First-principles data

At the RPBE//r²SCAN+rVV10 level, the reaction Al* + 3 F* + 2 H2(g) → Al vacancy + AlH2F(g) + 2 HF(g) at a top Al atom (originally bonded to 3 F and 3 O) on fluorinated α-Al2O3 (0001) surface with an F coverage of 10.2 nm⁻² (in a rebuilt form of the surface, 1.37 nm² cell) (remark: r2SCAN+rVV10 missed its lab check on which materials etch; the starting site has a lower form; the surface has many rebuilt forms, and lower ones may exist) shows an energy change of the overall reaction per etched atom of 5.93 eV. According to RPBE//r²SCAN+rVV10, the reaction Al* + 3 F* + 2 C2H6(g) → Al vacancy + AlF(C2H5)2(g) + 2 HF(g) at a top Al atom (originally bonded to 5 F) on five-coordinate site of α-AlF3(01-12) (1.92 nm² cell) (remark: r2SCAN+rVV10 missed its lab check on which materials etch) has an energy change of the overall reaction per etched atom of 7.03 eV. According to HSE06-D3(BJ)//r²SCAN+rVV10, the etch reaction LaF3(s) + Hacnac(g) → LaF2(acnac)(g) + HF(g) (acnac = 4-iminopent-2-en-2-olate) of LaF3(s) (space group P-3c1) (remark: only r2SCAN+rVV10 has a lab check's verdict) has an energy change of the overall reaction per etched atom of 4.32 eV. According to HSE06-D3(BJ)//r²SCAN+rVV10, the reaction Hf* + 4 F* + 2 SiH4(g) → Hf vacancy + HfH2F2(g) + 2 SiH3F(g) at a top Hf atom (originally bonded to 6 F) on HfF4 surface with (100) orientation (1.52 nm² cell) (remark: r2SCAN+rVV10 missed its lab check on which materials etch) has an energy change of the overall reaction per etched atom of 5.33 eV. According to ωB97M-V//r²SCAN+rVV10, the reaction Ga* + 3 F* + HNMe2(g) → Ga vacancy + GaF2(NMe2)(g) + HF(g) at a top Ga atom (originally bonded to 3 F and 2 O) on (010) surface of fluorinated β-Ga2O3, 11.6 F atoms/nm² (1.37 nm² cell) (remark: r2SCAN+rVV10 missed its lab check on which materials etch; the surface is metastable, as it has a lower form) has an energy change of the overall reaction per etched atom of 5.12 eV. According to ωB97M-V//r²SCAN+rVV10, the reaction Zn* + 2 F* + CO(g) → Zn vacancy + ZnF2(CO)(g) at a top Zn atom (originally bonded to 5 F) on ZnF2(110) (1.65 nm² cell) (remark: not checked against measurements) has an energy change of the overall reaction per etched atom of 3.64 eV. At the rev-vdW-DF2//r²SCAN+rVV10 level, the reaction Hf* + 4 F* + 4 Al(CH3)3(g) → Hf vacancy + Hf(CH3)4(g) + 4 AlF(CH3)2(g) at a top Hf atom (originally bonded to 5 F and 1 O) on F-covered amorphous HfO2 (6.7 F atoms/nm²) (1.19 nm² cell) (remark: r2SCAN+rVV10 missed its lab check on which materials etch; one patch of a glass that a learned potential made; the surface is metastable, as it has a lower form) shows an energy change of the overall reaction per etched atom of 4.61 eV. According to rev-vdW-DF2//r²SCAN+rVV10, the reaction Zr* + 4 F* + Htfac(g) → Zr vacancy + ZrF3(tfac)(g) + HF(g) (tfac = trifluoroacetylacetonate) at a top Zr atom (originally bonded to 6 F) on beta-ZrF4 (100) (1.54 nm² cell) (remark: r2SCAN+rVV10 missed its lab check on which materials etch) has an energy change of the overall reaction per etched atom of 2.55 eV. According to rev-vdW-DF2//r²SCAN+rVV10, the reaction Ga* + 3 F* + Ga(NMe2)3(g) → Ga vacancy + GaF2(NMe2)(g) + GaF(NMe2)2(g) at a top Ga atom (originally bonded to 5 F) on fivefold-coordinated site on GaF3(01-12) (2.01 nm² cell) (remark: r2SCAN+rVV10 missed its lab check on which materials etch) has an energy change of the overall reaction per etched atom of 3.23 eV. At the rev-vdW-DF2//r²SCAN+rVV10 level, the reaction Ni* + 2 Cl* + 2 CH4(g) → Ni(CH3)2(g) + 2 HCl(g) at the added Ni atom (originally bonded to 4 Cl) on NiCl2(10-14) with one added NiCl2 unit (1.44 nm² cell) (remark: r2SCAN+rVV10 missed its lab check on which materials etch; another spin state is close in energy) shows an energy change of the overall reaction per etched atom of 3.96 eV. According to ωB97M-V//r²SCAN+rVV10, the reaction Hf* + 4 F* + 3 HBr(g) → Hf vacancy + HfFBr3(g) + 3 HF(g) at a top Hf atom (originally bonded to 6 F) on amorphous HfF4 (1.39 nm² cell) (remark: r2SCAN+rVV10 missed its lab check on which materials etch; one site of one small amorphous model) has an energy change of the overall reaction per etched atom of 3.62 eV. According to rev-vdW-DF2//r²SCAN+rVV10, the reaction Hf* + 4 F* + 2 HCl(g) → Hf vacancy + HfF2Cl2(g) + 2 HF(g) at a top Hf atom (originally bonded to already come out onto the surface, 6.3 Å from its site, and has 6 F) on fluorinated monoclinic HfO2(-111), with 18.3 F per nm² (in a rebuilt form of the surface, 1.31 nm² cell) (remark: r2SCAN+rVV10 missed its lab check on which materials etch; the surface has many rebuilt forms, and lower ones may exist; the surface is metastable, as it has a lower form) has an energy change of the overall reaction per etched atom of 2.66 eV. According to RPBE//r²SCAN+rVV10, the reaction Sr* + 2 F* + H(Me2amd)(g) → Sr vacancy + SrF(Me2amd)(g) + HF(g) (Me2amd = N,N'-dimethylacetamidinate) at a top Sr atom (originally bonded to 7 F) on SrF2(111) (1.29 nm² cell) (remark: r2SCAN+rVV10 missed its lab check on which materials etch) has an energy change of the overall reaction per etched atom of 5.56 eV.